We ran r2SCAN meta-GGA on NaSrZn2H2 (R3m) and found that its volume is 18.5 Å³/atom.